Formula & Functional & Remark & Energy cost per film atom of growing monolayer 1 from strain-free bulk metal (negative when wetting is favoured) [eV] & Energy cost per atom of growing monolayer 2 from strain-free bulk metal [eV] & Energy cost per atom of growing monolayer 3 from strain-free bulk metal [eV] & Change in surface energy on adding the first monolayer, relative to the bulk metal [J/m2] & Binding energy per atom of the first monolayer relative to free atoms (positive = bound) [eV] & Energy per atom for the first ML to go subsurface, under the outermost substrate layer [eV] \\
\hline
coherently strained V on Cu(110) & r2SCAN+rVV10 & this method missed its lab check on wetting & 0.85 & 0.03 & 0.22 & 1.52 & 4.06 & -0.25 \\